DFT results

Formula & Symmetry & System & Functional & Remark & Result \\
\hline
NbCoB2 & Pnma & - & HISS & - & density of states within about 0.4 eV of the Fermi energy 0.286 states/eV per atom \\
Ba6IrPt(10-10) & R-3 & film thickness 11.0 Å & HSE06 & - & E_vac − E_F 2.3 eV \\
MgPtO3 & R3c & copper on the magnesium site (Cu(Mg)), site fraction 1/8 & DD-RSH-CAM & - & calculated HOMO-LUMO energy gap ΔE_HL 2.957 eV; total magnetic moment per cell 1 μB; maximum site-projected spin moment 0.901 μB \\
ZrSnS3Se & P1 & In substituting for Sn (5-fold site), 1 in 4 & r2SCAN+rVV10 & - & density of states within about 0.4 eV of the Fermi energy 0.308 states/eV per atom \\
MgY3Ir2RhZn2(010) & Amm2 & film thickness 18.5 Å & HSE06 & - & density of states within about 0.2 eV of the Fermi energy 0.361 states/eV per atom \\
Fe6CoPd5(001) & Immm & film thickness 5.6 Å & r2SCAN & - & E_vac − E_F 4.5 eV \\
hexagonal perovskite Ba5Ta4O15 & - & cadmium on the tantalum site (Cd(Ta)) (3-fold site), site fraction 1/4 & r2SCAN & - & lattice constant a 5.807 Å; unit-cell parameter c 12.08 Å; average of the 3 shortest interatomic distances from the doping site 2.259 Å; volumetric strain based on volume per atom 2.237 % \\
GaAlBAs3 & Cm & - & AM05 & - & calculated largest energy gap near the Fermi level 0.661 eV; calculated HOMO-LUMO energy gap ΔE_HL 0.661 eV \\
Hf4NiAl & I422 & neutral hafnium on the nickel site (Hf(Ni)), 24-site supercell & PBEsol & - & density of states within about 0.4 eV of the Fermi energy 1.019 states/eV per atom \\
Co2Ga3 & P-3m1 & - & HSE06 & - & K_0 159 GPa \\
macedonite (lead titanate) & - & arsenic on the titanium site (As(Ti)), site fraction 1/8 & LDA & doubtful: it includes the strain energy of another functional's geometry & substitution energy E_sub 6.9 eV \\
SrCuGe(11-20) & P-6m2 & film thickness 10.4 Å & r2SCAN & - & average nearest-neighbor distance ⟨d_NN⟩ 2.636 Å; film thickness (nucleus to nucleus) 8.350 Å; minimum distance between any two atoms 2.313 Å \\
Sn2TiO4 & P42/mbc & palladium on the tin site (Pd(Sn)), site fraction 1/8 & revPBE0 & - & calculated HOMO-LUMO energy gap ΔE_HL 1.381 eV; total magnetic moment per cell 0.000 μB; maximum site-projected spin moment 0.000 μB \\
cubic Mo4GaSe8 & - & zinc on the gallium site (Zn(Ga)), site fraction 1/4 & PBEsol & - & density of states within about 0.4 eV of the Fermi energy 0.542 states/eV per atom; spin polarization ratio near the Fermi energy -10.05 %; total magnetic moment per cell 4.276 μB; maximum site-projected spin moment 0.207 μB \\
Mo3ReS6Se2 & Imm2 & - & rVV10 & - & density of states within about 0.4 eV of the Fermi energy 0.305 states/eV per atom \\
Hf6O & P-31m & neutral oxygen vacancy defect (Vac(O)), 28-atom cell, Hf-rich growth conditions & MACE-MPA-0 (machine-learned potential) & - & E_f 0.2 eV \\